DFT results

crystal, space group, case, functional, remark, result, measured
NaCoF₆, R3̄, -, SCAN+rVV10, doubtful: it includes the strain energy of another functional's geometry, heat of formation -2.01 eV/atom, -
La₂InFeO₆, R3̄, keeping the La₂GaFeO₆ lattice, optB88-vdW+SOC, -, net spin moment 0.10 Bohr magnetons per atom, -
SrNbNO₂, P4mm, -, r2SCAN, -, heat of formation -2.58 eV/atom, -
ordered In₀.₅Ga₀.₅S₀.₅Se₀.₅, Cm, -1.5% (001) biaxial strain, rev-vdW-DF2, -, V/N 23.8 A^3/atom, -
TiSnSe4, C2/m, -1.2% biaxial strain in the (100) plane, HSEsol+SOC, -, "near-Fermi-level density of states (DOS, window half-width ≈ 0.2 eV) 0.222 states/eV per atom", -
ordered Sc₀.₄Ga₀.₂Al₀.₄N, R3m, -, PET-OMAD-S (machine-learned potential), without LO-TO splitting, highest Γ-point phonon frequency 745 cm⁻¹, -
PbGe₄C, P3m1, keeping the SnGe₄C lattice, r2SCAN, -, average nearest-neighbor distance 2.268 Å; average nearest-neighbor distance at the 4-coordinate Pb site 2.626 Å, -
MoAu8, I4/mmm, -, PBEsol, without LO-TO splitting, highest Γ-point phonon frequency 164 cm⁻¹, -
Ti₂HfNi, P4/mmm, -, vdW-DF-cx, -, "near-Fermi-level density of states (DOS, window half-width ≈ 0.2 eV) 0.970 states/eV per atom; mean Fermi speed 2.681 10⁵ m/s", -
Na₄H₄TeS₃, Cm, -, MS1, doubtful: it includes the strain energy of another functional's geometry, heat of formation -0.53 eV/atom, -
Ti₄RuPd, P4/mmm, -1% (001) biaxial strain, PBEsol, -, total energy per atom referenced to zero strain 2.607 meV atom⁻¹; mean in-plane stress σ∥ (positive = tensile) -2.650 GPa, -
Sr₂FeO₃, Immm, -, HSE06, -, max. atomic spin moment ms 3.537 μB, Sr2FeO3 (phase not stated): ordered moment = 3.1 μB (for Fe)